## brunogeierite (iron orthogermanate)
r²SCAN+U results
transport spin polarization for the optimal current direction: 0.0 %
largest altermagnetic band splitting: 0.00 eV
mean altermagnetic band splitting: 0.000 eV
altermagnetic (AM) stabilisation energy ΔE = min(E<sub>non</sub>-AM) − min(E<sub>AM</sub>): -5.9 meV per magnetic atom

## TmNiBe<sub>2</sub> [No. 63]
GGA-PBE results
ΔE<sub>f</sub>: -0.25 eV/atom

## cesium hexachloroselenate [No. 225]
r²SCAN+rVV10 results
magnetic moment: 0.00 Bohr magnetons per atom

## CaMgSe<sub>2</sub> [No. 156]
HSE results
calculated band gap: 2.90 eV

## Mn<sub>3</sub>SiO<sub>5</sub> [No. 12]
r²SCAN+U results
maximum magnetic moment on an individual atom: 4.20 μB
spontaneous magnetization: 0.00 T
E(lowest non-FM order) − E(FM): -59.8 meV per magnetic atom

## Ag<sub>2</sub>TeSe<sub>2</sub>S [No. 36]
HSEsol results
calculated band gap: 1.87 eV

## YbNiSi [No. 62]
r²SCAN results
magnetic moment: 0.00 Bohr magnetons per atom

## Ba<sub>2</sub>Ti<sub>2</sub>Nb<sub>3</sub>O<sub>9</sub> [No. 123]
r²SCAN results
mean atomic volume: 12.9 Å3/atom

## NbPS<sub>3</sub> [No. 148]
r²SCAN+rVV10 results
density: 3.82 g/cm³
signed distance to the hull of all other phases (positive above): 193 meV/atom
atomization energy per atom: 4.52 eV/atom

## Li<sub>2</sub>EuCd [No. 225]
r²SCAN results
magnetic moment: 0.00 Bohr magnetons per atom

## MgCN2 [R-3m]
HSE results
calculated band gap: 5.09 eV

## TbSI [No. 29]
GGA-PBE results
mean atomic volume: 29.0 Å3/atom